Formula  Case  Theory  Remark  log10 of the forward rate per site in s⁻¹ at 250 °C, ignoring the reverse reaction
bare W(110)  reaction HfCl4 → HfCl3* + Cl* at a full inhibitor layer of benzoic acid (bound by PhCOOH → C7H5O2* + ½ H2; 2.0 per nm²), 1.48 nm² cell, gas at 10 Pa  transition-state theory on rev-vdW-DF2//r2SCAN+rVV10  not checked against measurements; from a constrained structure, not a true saddle; no saddle was found; the inhibitors move aside, over an unknown barrier; with estimated vibrations  3.6
bare Ru(0001) slab  reaction SiC2H5Cl2* → SiCH3Cl* + CH2* + Cl* at a full inhibitor layer of dichlorodimethylsilane (bound by SiMe2Cl2 → SiC2H5Cl2* + ½ H2; 2.5 per nm²), 1.57 nm² cell  transition-state theory on rev-vdW-DF2//r2SCAN+rVV10  r2SCAN+rVV10 missed its lab check on layers' densities and losses; for a layer that isn't crowded; no saddle was found; some of the layer's molecules broke further as it was packed; with estimated vibrations  13.0
clean TiN(100)  reaction EtI → I* + C2H5* (EtI = iodoethane), 1.16 nm² cell, gas at 10 Pa  transition-state theory on rev-vdW-DF2//r2SCAN+rVV10  this method missed its lab check on sticking probabilities; no saddle was found  4.3
amorphous MoO3 with 4.1 OH per nm² (a model of molybdenum's native oxide), carrying the product of Ru(dmbd)(CO)3 → Ru(dmbd)(CO)2* + CO  reaction Ru(dmbd)(CO)2* + H2 → RuH(dmbd)(CO)2* + H* (with that H on an atom that held the fragment), 1.46 nm² cell, gas at 10 Pa  transition-state theory on optB88-vdW//r2SCAN+rVV10  not checked against measurements; a structure isn't fully relaxed; from a constrained structure, not a true saddle; its electronic state is in doubt; one patch of a glass that a learned potential made; the adsorbed and transition states count from slightly different forms of the surface; the precursor's own reaction is doubtful; the reference surface relaxed to a lower form; with estimated vibrations  -4.7